Calculated properties

crystal, space group, case, theory, remark, result
a 3-atom Pd cluster on bare RuAl(110), -, "lowest form found, unreacted with the surface", DFT (PBEsol), the same calculation in r2SCAN+rVV10 missed its lab check, per-atom dissociation energy of the supported cluster into isolated adatoms 0.12 eV; ΔE for detaching one adatom to infinite separation on the surface 0.29 eV; energy per metal atom referenced to the bulk phase of the metal 0.03 eV; binding energy per atom relative to free atoms (positive = bound) 4.42 eV
hexagonal gallium nitride, -, "B_Ga–Vac_Ga complex, charge -3, C1 symmetry, further mode above the host's phonon bands: the 2nd highest of 2 calculated, largest on an N with 3 Ga as neighbours", r2SCAN meta-GGA, "the defect has a further local mode, which wasn't calculated; further local modes may be missing", ω_harm 792 cm-1
formation of [Fe(CH2N5)2(H2O)4] from [Fe(CH2N5)(H2O)5]⁺ and CH2N5⁻ in aqueous solution with loss of H2O, -, "ligand, in any protonation state: 5-aminotetrazolate", ωB97M-V/SMD//B3LYP-D4 with no outer waters, this method missed its lab check; the method's mean absolute error on like measurements is 9.3 log units, log10 of the stability constant at 25 °C 4.5; standard reaction free energy ΔG° at 25 °C -25.6 kJ mol⁻¹
"hydroxylated α-cristobalite SiO2(101) (single silanols, 4.9 OH/nm²)", -, "Ge atom (in C6H18Cl2GeSbSi2; bonded to 2 Cl and Sb, and to O of the surface) of the adsorbed product of the step O-GeCl3* + Sb(SiMe3)3 → O-GeCl2(Sb(SiMe3)2)* + SiMe3Cl (earlier: GeCl4 binds at O-H and loses Cl as HCl), coverage 0.61 per nm²", r2SCAN ΔSCF on r2SCAN+rVV10 geometries, not checked against measurements; a 3p hole stands in for the 3d one; the product may have lower forms, Ge 3d5/2 initial-state shift vs. Ge bound to 4 Cl in GeCl4(g) -0.90 eV
Pd2Si, P-62m, "dissolved Re, rich limits set by the pure elements or spontaneous vacancies, ignoring other compounds", optB86b-vdW on r2SCAN geometries, the same calculation in r2SCAN missed its lab check, "Q (V_Pd mechanism, equilibrium, Pd-rich, from the most stable site) 2.85 eV; activation energy for Pd-vacancy-mediated diffusion at equilibrium under Si-rich conditions, referenced to the most stable site 1.84 eV"
amorphous Ga-Zn oxide (Ga:Zn = 1:1), -, "O atom (bonded to 2 Ga and 1 Zn at 1.83 to 2.02 Å), defect-free, quenched sample 7", LAK on r2SCAN geometries, such values missed their lab check; a learned potential made the glass, ¹⁷O quadrupolar coupling constant C_Q 2.55 MHz
wurtzite-type ZnO substituted with lithium on 8.33% of the cation sites and compensating oxygen vacancies on 4.17% of the oxygen sites, -, "stress-free, one quasi-random Zn44Li4O46 cell, uniform polarization reversal through the layered hexagonal structure", r2SCAN+rVV10, not checked against measurements, polarization switching barrier 80.9 meV per formula unit; E_reversed − E_initial (dopants fixed in place) 16.8 meV per formula unit; half the switched polarization along c 81.3 μC/cm2
interstitial C at the coincidence interface of Si-terminated CoSi2(111) with N-terminated wurtzite AlN(000-1), -, "one solute atom per 1.10 nm², matched at 9:13 surface cells, rotated by 13.9°, AlN strained by 0.7% and 0.7%", r2SCAN meta-GGA, "this method missed its lab check; an idealized interface, with no sites tried inside the AlN; it's nearly two separate defects in one place; on the faces it's nearly two separate defects; the conductor would break within itself first", "ΔW_sep per solute atom (Rice-Wang), solute on the CoSi2 fracture surface, negative for embrittlement 0.68 eV; change in Griffith work of interfacial separation due to the solute, per unit area, solute on the CoSi2 free surface after cleavage 0.10 J m-2"
Ti_6/ML-MoTe2 (ML = monolayer), -, "lowest form found, unreacted with the surface", DFT (PBEsol), the same calculation in r2SCAN+rVV10 missed its lab check; rests on an intact structure that is metastable against reacting with the surface, splitting energy into 4-atom + 2-atom adsorbed clusters 3.55 eV
C, Fd-3m, "O on C's site next to a vacancy of C, charge +1, spin 1/2, about Cs symmetry, nucleus: C with 3 C at 1.49 to 1.51 Å, with the most spin, mean of 2 alike", r2SCAN on HSE06 geometries, may be spin-contaminated, Voronoi spin population of the atom 0.592 electrons
layered hexagonal (held flat) GaN with Zn on 8.33% of the cation sites and Ti on 8.33% of the cation sites, -, "clamped to the wurtzite phase's (0001) plane at -2% biaxial strain, one quasi-random Ga40Zn4Ti4N48 cell", r2SCAN meta-GGA, not checked against measurements, a-axis lattice parameter 3.139 angstrom; cell parameter c 5.222 angstrom
reactant complex of the gas-phase abstraction Pt(CH3)2(cod) + O → Pt(CH2)(CH3)(cod) + OH, -, "triplet; cod: 1,5-cyclooctadiene", ωB97X-D3(BJ), -, "ΔS(298 K, 1 bar) relative to separated reactants -116.4 J/(mol K); bond length d_Pt–O of the additional bond between the two reacting species 2.10 angstrom; Mayer bond order of the extra platinum–oxygen bond connecting the two reactant fragments 0.74; Hirshfeld partial charge summed over the first reactant's atoms 0.28 e; excess of spin-up over spin-down electrons on the first reactant's atoms 0.72"
4H-silicon carbide, -, "P_C–P_Si complex, on the hexagonal site of C and the quasi-cubic site of Si, net spin 1 μB at charge +1 and 0 μB at charge 0", HSE06 + one-dimensional multiphonon theory, "one charge is never the lowest (negative U); from an extrapolated curve; depends on where the coupling is taken; such values missed their lab check badly, and real capture can be far faster", "hole capture cross section by direct multiphonon emission at 300 K for the defect in charge state 0 5.5e-23 cm²; hole capture cross section by direct multiphonon emission at 150 K for the defect in charge state 0 1.9e-23 cm²; hole capture cross section by direct multiphonon emission at 450 K for the defect in charge state 0 2.3e-22 cm²; hole capture coefficient C_p at 300 K by direct multiphonon capture, initial charge state 0 5e-16 cm³/s; local Arrhenius activation energy of the cross-section for capturing a hole at charge 0, near 300 K 0.07 eV"
Si-N bond-breaking reaction in wet etching of silicon nitride (modeled as a Si(NH2)F2-N(SiH3)2 cluster) by aqueous OH⁻ with N(CH3)4⁺, -, "3 further explicit waters, etchant at 1 mol/L, its parts already together, associative path", r2SCAN-D4/SMD//B3LYP-D4, this method missed its lab check, "G(reactant complex) − G(separated reactants) at 25 °C 23.8 kJ mol⁻¹; Gibbs free energy of the first transition state (Si-O bond formation and H transfer) relative to the separated reactants at 25 °C 38.4 kJ mol⁻¹; relative Gibbs energy of intermediate 1 (adduct, 25 °C, separated reactants = 0) -53.3 kJ mol⁻¹; relative free energy ΔG of transition state 2 (Si–O bond making accompanied by 2 H transfers) at 25 °C with the separated reactants taken as zero 5.7 kJ mol⁻¹; ΔG(IM2) relative to isolated reactants (adduct, T = 25 °C) -54.8 kJ mol⁻¹; ΔG(INT3, adduct) vs. separated reactants at 25 °C -6.1 kJ mol⁻¹"
a single Cr adatom on bare InAs(110), -, -, r2SCAN+rVV10, "the adatom is metastable, as it's lower once it enters or rearranges the surface; it lies within the top layers, so is no ordinary adatom", shortest adatom–In bond length at the global-minimum site 2.70 angstrom; height above the topmost atom of the clean surface at the most stable adsorption site -0.54 angstrom; Bader charge at the preferred adsorption site 0.75 e; unsigned Hirshfeld spin moment of the adatom in its ground-state adsorption site 4.04 μB
scission of surface-bound Mo(CH2CHCHCH2)2(CH2CHCHCH) into surface-bound Mo(CH2CHCHCH2)2 and CH2CHCHCH on Mo(110), -, -, harmonic transition-state theory on optB88-vdW//rev-vdW-DF2, the same calculation in rev-vdW-DF2 missed its lab check on barriers, "lg(k_fwd/s⁻¹) at 200 °C -7.0; lg(k_fwd/s⁻¹) at 300 °C -3.4; lg(k_fwd/s⁻¹) at 400 °C -0.9; log10(k_rev/s⁻¹) at 300 °C, per site at unit coverages -3.0"